Computed values

Calculations on Zr$_{2}$SiAsSe$_{2}$ in P-4m2, No. 115 with DFT-r2SCAN yield an E$_{surf}$ for the lowest-energy termination of the most easily formed face of 0.07 J m-2 and a WF of the most easily formed facet in its most stable termination of 4.62 eV.

With r2SCAN+rVV10, we obtain for Li2Cu2ZrSe4 in C2/m an E$_{surf}$ for the lowest-energy termination of the most easily formed face of 0.26 J m-2.

Calculations on LiCdInSe$_{3}$ in P2$_{1}$, No. 4 with r2SCAN+rVV10 yield an E$_{surf}$ for the lowest-energy termination of the most easily formed face of 0.39 J m-2.

Calculations on YZnSn$_{2}$ in P4/nmm, No. 129 with DFT-r2SCAN yield an E$_{surf}$ for the lowest-energy termination of the most easily formed face of 0.77 J m-2.

With DFT-r2SCAN, we obtain for Zr7TaC8 in Fm-3m an E$_{surf}$ for the lowest-energy termination of the most easily formed face of 1.65 J m-2 and a WF of the most easily formed facet in its most stable termination of 3.79 eV.

Calculations on Th5Os2 in C2/c with r2SCAN+rVV10 yield an E$_{surf}$ for the lowest-energy termination of the most easily formed face of 1.36 J m-2.

With DFT-r2SCAN, we obtain for Hf$_{3}$Tc$_{2}$Au in P4/mmm, No. 123 an E$_{surf}$ for the lowest-energy termination of the most easily formed face of 1.52 J m-2 and a WF of the most easily formed facet in its most stable termination of 4.75 eV.

With DFT-r2SCAN, we obtain for Sr$_{2}$Ca$_{2}$Al$_{15}$ in R-3m, No. 166 an E$_{surf}$ for the lowest-energy termination of the most easily formed face of 0.56 J m-2.